Simulation summary

With DFT (r2SCAN), we obtain for Cd4Zn3S5Te2 (R3m) (at a pressure of 1.5 GPa) (remark: doubtful: the gap is so narrow that the bands may be crossed or inverted) a calculated energy band gap of 0.0 eV.
With DFT-PBEsol, we obtain for PtAg2CuAl4 (P3m1) a formation energy of -0.3 eV per atom.